Simulation summary

Task: estimate the r2SCAN molecular dynamics result for a recoiling Al atom in AlAs [F-43m] (bonded to 4 As, 144-atom cell at 0 K, kicked along [1 1 0.17], 28° from pointing at a bonded neighbour, on a line that passes 0.5 Å from the Al atom 4.0 Å ahead, one trajectory after a recoil of 17.2 eV).
Answer: number of Al lattice sites left unoccupied 1, number of As lattice sites left unoccupied 0.00, number of displaced atoms remaining (interstitial, off-site or antisite) 1, number of atoms relocated to another lattice site of their own species 0.00 and final PKA displacement 4.8 Å